PBEsol gives a substitutional Mo atom in carbon (Fd3̄m, no. 227) (q = +2, with off-site relaxation of the molybdenum atom) (remark: from a small supercell, whose images affect the defect strongly) a distance from Mo to C (the 3 nearest C among the neighbors of Mo and of its starting site) of 1.81 Å, a stretching force constant between Mo and C (the 3 nearest C among the neighbors of Mo and of its starting site) of 35.1 eV/Å², a distance from Mo to C (the 4th nearest C among the neighbors of Mo and of its starting site) of 2.11 Å and a stretching force constant between Mo and C (the 4th nearest C among the neighbors of Mo and of its starting site) of 9.9 eV/Å².